r2SCAN on PBEsol geometries predicts that randomly distributed substitutional Ru on Si sites in cubic ruthenium monosilicide (Pm-3m) (6.1 defects per 100 lattice sites, i.e. 12% of the Si sublattice) has an approximate relative contribution of silicon to the PDOS at EF of 7 % and an approximate relative contribution of ruthenium to the PDOS at EF of 93 %.

r2SCAN on PBEsol geometries gives antisite mixing between the sublattices of tetragonal molybdenum disilicide (I4/mmm) (S_LRO = 0.50, versus 1 for the ordered crystal and 0 for random site occupancy) (remark: run without spin, though such a defect may be magnetic; the lattice partly rebuilt itself on relaxing; a cell changed shape, which a film might not allow) an approximate relative contribution of molybdenum to the PDOS at EF of 82 % and an approximate relative contribution of silicon to the PDOS at EF of 18 %.